Calculated properties

Calculations on Mo$_2$SrBaO$_8$ in I$\bar{4}$m2, tetragonal with r²SCAN + spin-orbit coupling yield a SOC-induced valence-band spin splitting of 0.00 meV and a spin splitting Δ$_{CB}$ of 0.00 meV. With r²SCAN + spin-orbit coupling, we obtain for GaTl$_2$KCl$_6$ in P$\bar{3}$m1, trigonal a SOC-induced valence-band spin splitting of 0.00 meV, a valence-band spin-splitting coefficient α of 0.00 eV Å, a spin splitting Δ$_{CB}$ of 0.00 meV and a spin-splitting parameter α of the conduction band of 0.00 eV Å. Calculations on MgB$_{12}$C$_2$ in Imma, orthorhombic with r²SCAN + spin-orbit coupling yield a SOC-induced valence-band spin splitting of 0.00 meV, a valence-band spin-splitting coefficient α of 0.00 eV Å, a spin splitting Δ$_{CB}$ of 0.00 meV and a spin-splitting parameter α of the conduction band of 0.00 eV Å. Calculations on CoYTeO$_6$ in P$\bar{3}$1c, trigonal with r²SCAN + spin-orbit coupling yield a SOC-induced valence-band spin splitting of 0.00 meV, a valence-band spin-splitting coefficient α of 0.00 eV Å, a spin splitting Δ$_{CB}$ of 0.00 meV and a spin-splitting parameter α of the conduction band of 0.00 eV Å. With r²SCAN + spin-orbit coupling, we obtain for Rb2KOBr in No. 123 a SOC-induced valence-band spin splitting of 0.00 meV, a valence-band spin-splitting coefficient α of 0.00 eV Å, a spin splitting Δ$_{CB}$ of 0.00 meV and a spin-splitting parameter α of the conduction band of 0.00 eV Å. With r²SCAN + spin-orbit coupling, we obtain for RbTlSO4 in No. 63 a SOC-induced valence-band spin splitting of 0.00 meV, a valence-band spin-splitting coefficient α of 0.00 eV Å, a spin splitting Δ$_{CB}$ of 0.00 meV and a spin-splitting parameter α of the conduction band of 0.00 eV Å. With r²SCAN + spin-orbit coupling, we obtain for TlLiRb$_2$Te$_2$ in Ibam, orthorhombic a SOC-induced valence-band spin splitting of 0.00 meV, a valence-band spin-splitting coefficient α of 0.00 eV Å, a spin splitting Δ$_{CB}$ of 0.00 meV and a spin-splitting parameter α of the conduction band of 0.00 eV Å. With r²SCAN + spin-orbit coupling, we obtain for Th$_3$PN$_3$ in R$\bar{3}$, rhombohedral a SOC-induced valence-band spin splitting of 0.00 meV, a valence-band spin-splitting coefficient α of 0.00 eV Å, a spin splitting Δ$_{CB}$ of 0.00 meV and a spin-splitting parameter α of the conduction band of 0.00 eV Å.